Calculated properties

Formula  Symmetry  Case  Functional  γ_surf [J/m²]
SrRhSn2  Cmcm  (010) face  r2SCAN+rVV10  0.79
CaIr2Si2  I4/mmm  (001) face  r2SCAN+rVV10  1.56
Sc2Au  Pnma  (013) face  DFT-LDA  1.63
Heusler Cu2HfAl  -  (221) face  r2SCAN+rVV10  2.27